Q: What does LAK on r²SCAN geometries give for an O atom (bonded to 3 In; 3.83 Å from the defect) at an O vacancy holding two H (charge 0; as two H on metals; the missing O was bonded to 3 In; nearest metals In at 1.7 Å, In at 2.3 Å, In at 2.3 Å, In at 3.1 Å and In at 3.6 Å) in amorphous In-Ga-Zn oxide (In:Ga:Zn = 10:1:1) (remark: such values missed their lab check; a learned potential made the glass)?
A: The ¹⁷O quadrupole coupling constant (C_Q) is 4.12 MHz.

Task: estimate the r²SCAN with semicore states result for an O atom (bonded to 2 In and 1 Ga at 1.85 to 2.15 Å) in amorphous InGaZnO4 of low density (5.24 g/cm³) (defect-free, quenched sample 5) (remark: such values missed their lab check; a learned potential made the glass).
Answer: ¹⁷O quadrupole coupling constant (C_Q) 3.39 MHz

Q: What does LAK on r²SCAN geometries give for an O atom (bonded to 1 In, 1 Ga and 1 Zn; 2.04 Å from the defect) at interstitial H (charge -1; as a hydroxyl; nearest metals In at 2.5 Å, In at 2.7 Å, Zn at 2.7 Å, In at 2.8 Å and Ga at 3.0 Å) in amorphous multicomponent oxide with In, Ga and Zn cations in a mole ratio of 2:1:1 (remark: such values missed their lab check; a learned potential made the glass; metals trap two of the electrons, and in HSE06 such forms are almost never as stable as charge +1; includes a lasting rearrangement of the glass)?
A: The ¹⁷O quadrupole coupling constant (C_Q) is 3.77 MHz.

Task: estimate the r²SCAN with semicore states result for an O atom (bonded to 3 In and 1 Zn at 2.08 to 2.34 Å) in amorphous oxide of In and Zn in the atomic ratio 2:1 (defect-free quenched configuration #2) (remark: such values missed their lab check; a learned potential made the glass).
Answer: ¹⁷O quadrupole coupling constant (C_Q) 2.77 MHz

Q: What does HSE06 on r²SCAN geometries give for an O atom (bonded to 3 In and 1 Zn; 2.68 Å from the defect) at an O vacancy holding one H (charge +1; as H on metal; the missing O was bonded to 2 In and 2 Zn; nearest metals Zn at 1.8 Å, In at 2.1 Å, In at 2.5 Å, Zn at 2.6 Å and In at 3.1 Å) in amorphous multicomponent oxide with In, Ga and Zn cations in a mole ratio of 3:1:2 (remark: such values missed their lab check; a learned potential made the glass)?
A: The ¹⁷O quadrupole coupling constant (C_Q) is -2.64 MHz.

Task: estimate the LAK on r²SCAN geometries result for an O atom (bonded to 2 In, 1 Ga and 1 Zn; to 1 In, 1 Ga and 2 Zn without the defect; 2.23 Å from the defect) at an O vacancy holding one H (charge -1; as H on metal; the missing O was bonded to 1 In, 1 Ga and 2 Zn; nearest metals Ga at 1.5 Å, In at 1.9 Å, Zn at 2.2 Å, In at 3.0 Å and In at 3.6 Å) in amorphous multicomponent oxide with In, Ga and Zn cations in a mole ratio of 2:1:2 (remark: such values missed their lab check; a learned potential made the glass; metals trap two of the electrons, and in HSE06 such forms are almost never as stable as charge +1).
Answer: ¹⁷O quadrupole coupling constant (C_Q) 2.30 MHz

Q: What does LAK on r²SCAN geometries give for an O atom (bonded to 1 Ga and 2 Zn; 2.81 Å from the defect) at interstitial H (charge -1; as a hydroxyl; nearest metals In at 2.6 Å, In at 2.7 Å, In at 2.8 Å, In at 2.8 Å and Zn at 3.1 Å) in amorphous multicomponent oxide with In, Ga and Zn cations in a mole ratio of 4:2:3 (remark: such values missed their lab check; a learned potential made the glass; it may ionize in a larger cell; metals trap two of the electrons, and in HSE06 such forms are almost never as stable as charge +1; includes a lasting rearrangement of the glass)?
A: The ¹⁷O quadrupole coupling constant (C_Q) is 4.29 MHz.

Task: estimate the LAK on r²SCAN geometries result for an O atom (bonded to 1 In, 1 Ga and 1 Zn; 2.49 Å from the defect) at an O vacancy (charge +2; the missing O was bonded to 1 In and 2 Ga; nearest metals Ga at 2.1 Å, In at 2.4 Å, Ga at 2.5 Å, Ga at 3.2 Å and Ga at 3.4 Å) in amorphous multicomponent oxide with In, Ga and Zn cations in a mole ratio of 1:2:1 (remark: such values missed their lab check; a learned potential made the glass).
Answer: ¹⁷O quadrupole coupling constant (C_Q) 4.12 MHz

Q: What does LAK on r²SCAN geometries give for an O atom (bonded to 2 In, 1 Ga and 1 Zn; 3.72 Å from the defect) at interstitial H (charge -1; as a hydroxyl; nearest metals Ga at 2.3 Å, Zn at 2.4 Å, Zn at 2.5 Å, Ga at 2.6 Å and In at 2.8 Å) in amorphous multicomponent oxide with In, Ga and Zn cations in a mole ratio of 1:1:2 (remark: such values missed their lab check; a learned potential made the glass; metals trap two of the electrons, and in HSE06 such forms are almost never as stable as charge +1; includes a lasting rearrangement of the glass)?
A: The ¹⁷O quadrupole coupling constant (C_Q) is -2.62 MHz.

Task: estimate the DFT (r2SCAN) result for an O atom (bonded to 2 Ga and 1 Zn; 3.32 Å from the defect) at an O vacancy (charge +2; the missing O was bonded to 1 Ga and 2 Zn; nearest metals Zn at 2.4 Å, Zn at 2.6 Å, Ga at 2.8 Å, Ga at 3.4 Å and Ga at 3.4 Å) in amorphous multicomponent oxide with In, Ga and Zn cations in a mole ratio of 1:3:2 (remark: such values missed their lab check; a learned potential made the glass).
Answer: ¹⁷O quadrupole coupling constant (C_Q) 5.06 MHz and electric-field-gradient (EFG) asymmetry η 0.68

Task: estimate the HSE06 on r²SCAN geometries result for an O atom (bonded to 3 In; 2.99 Å from the defect) at interstitial H (charge -1; as a hydroxyl; nearest metals In at 2.6 Å, In at 2.7 Å, In at 2.7 Å, In at 3.2 Å and In at 3.2 Å) in amorphous In2O3 (remark: such values missed their lab check; a learned potential made the glass; it may ionize in a larger cell; metals trap two of the electrons, and in HSE06 such forms are almost never as stable as charge +1; includes a lasting rearrangement of the glass).
Answer: ¹⁷O quadrupole coupling constant (C_Q) 3.71 MHz

Task: estimate the DFT (r2SCAN) result for an O atom (bonded to 1 In and 2 Ga; 3.40 Å from the defect) at interstitial H (charge +1; as a hydroxyl; nearest metals Ga at 2.3 Å, Ga at 2.5 Å, Zn at 2.6 Å, In at 2.7 Å and Zn at 3.2 Å) in amorphous multicomponent oxide with In, Ga and Zn cations in a mole ratio of 2:2:1 (remark: such values missed their lab check; a learned potential made the glass).
Answer: ¹⁷O quadrupole coupling constant (C_Q) -2.52 MHz and electric-field-gradient (EFG) asymmetry η 0.83

Q: What does r²SCAN with semicore states give for an O atom (bonded to 3 In and 1 Ga at 1.88 to 2.38 Å) in amorphous multicomponent oxide with In, Ga and Zn cations in a mole ratio of 3:1:1 (defect-free quenched configuration #4) (remark: such values missed their lab check; a learned potential made the glass)?
A: The ¹⁷O quadrupole coupling constant (C_Q) is -3.35 MHz.

Task: estimate the HSE06 on r²SCAN geometries result for an O atom (bonded to 2 In and 1 Zn at 2.00 to 2.14 Å) in amorphous oxide of In and Zn in the atomic ratio 1:1 (defect-free quenched configuration #4) (remark: such values missed their lab check; a learned potential made the glass).
Answer: ¹⁷O quadrupole coupling constant (C_Q) 5.04 MHz

Q: What does HSE06 on r²SCAN geometries give for an O atom (bonded to 1 In and 3 Zn; 3.02 Å from the defect) at interstitial H (charge +1; as a hydroxyl; nearest metals Zn at 2.5 Å, Zn at 2.5 Å, Zn at 2.6 Å, Zn at 2.7 Å and Zn at 2.8 Å) in amorphous oxide of In and Zn in the atomic ratio 1:5 (remark: such values missed their lab check; a learned potential made the glass; includes a lasting rearrangement of the glass; the sign means little, as η is near 1)?
A: The ¹⁷O quadrupole coupling constant (C_Q) is 2.38 MHz.

Task: estimate the DFT (r2SCAN) result for an O atom (bonded to 1 Ga and 3 Zn; 3.40 Å from the defect) at interstitial H (charge -1; as a hydroxyl; nearest metals Zn at 2.3 Å, Zn at 2.4 Å, Ga at 2.6 Å, Ga at 2.6 Å and Ga at 2.9 Å) in amorphous oxide of Ga and Zn in the atomic ratio 1:2 (remark: such values missed their lab check; a learned potential made the glass; metals trap two of the electrons, and in HSE06 such forms are almost never as stable as charge +1).
Answer: ¹⁷O quadrupole coupling constant (C_Q) 2.02 MHz and electric-field-gradient (EFG) asymmetry η 0.09